Computed values

Formula & Symmetry & Method & Result \\
\hline
orthorhombic Ta3Ru4Zn intermetallic & Pmmm, No. 47 & r2SCAN meta-GGA & density of states at the Fermi energy 0.36 per eV per atom \\
tetragonal Fe4Rh5Au intermetallic & P4/mmm, No. 123 & r2SCAN meta-GGA & Fe-projected spin moment magnitude from a calculation with spin-orbit coupling 3.43 Bohr magnetons; total spin magnetic moment with spin-orbit coupling 18.54 μB per formula unit \\
tetragonal PbZrO4 (lead zirconium oxide) & I41/a, No. 88 & r2SCAN meta-GGA & occupation n_2p per O atom 4.9; occupied O 2p band center relative to the valence band maximum -1.98 eV \\
tetragonal LiAuGa2S4 (lithium gold gallium sulfide) & I-4, No. 82 & r2SCAN meta-GGA & closest Ga–S contact distance 2.29 Å; closest Li–S contact distance 2.43 Å; closest Au–S contact distance 2.51 Å \\
Li3Sm2YTe6 & C2/m & r2SCAN+rVV10 & out-of-plane hole effective mass (⊥ ab) 0.25 mₑ; effective mass of holes in the b direction 1.4 mₑ; m_h* (∥ a) 1.4 mₑ \\
orthorhombic CrZn3 intermetallic & Cmcm, No. 63 & r2SCAN meta-GGA & average QTAIM atomic volume of Cr 12.7 Å³; average QTAIM atomic volume of Zn 14.7 Å³ \\
hexagonal InCr3Te3 (indium chromium telluride) & P63/m, No. 176 & r2SCAN+SOC & anisotropy constant K -1.80 MJ/m³; MAE -0.68 meV per magnetic atom \\
trigonal Ba2ZnCoO2Te2 & P3m1, No. 156 & r2SCAN+rVV10 & average partial charge on barium by Bader partitioning 1.49 e; average partial charge on zinc by Bader partitioning 0.78 e; average partial charge on cobalt by Bader partitioning 0.74 e; average partial charge on oxygen by Bader partitioning -1.35 e; average partial charge on tellurium by Bader partitioning -0.91 e \\